gas-phase reaction Co(acac)2 → Co(acac) + acac, acac: acetylacetonato by ωB97M-V//PBE0-D3(BJ) (remark: not checked against measurements) → bond dissociation enthalpy at 298 K 439.8 kJ/mol, Gibbs energy of reaction at 298 K and 1 bar 376 kJ/mol, Gibbs energy of reaction at 500 K and 1 bar 332 kJ/mol, Gibbs energy of reaction at 700 K and 1 bar 288 kJ/mol
gas-phase reaction MgCp(iPr) → MgCp + iPr by PBE0-D3(BJ) (remark: not checked against measurements) → bond dissociation enthalpy at 298 K 200.3 kJ/mol, reaction entropy at 298 K and 1 bar 156 J/(mol K)
gas-phase reaction GaF3(PMe3) → GaF3 + PMe3 by ωB97M(2)//PBE0-D3(BJ) (remark: this method missed its lab check) → bond dissociation enthalpy at 298 K 157.6 kJ/mol
gas-phase reaction Mo(iPr)F5 → MoF5 + iPr by CCSD(T)//PBE0-D3(BJ) → bond dissociation enthalpy at 298 K 122.1 kJ/mol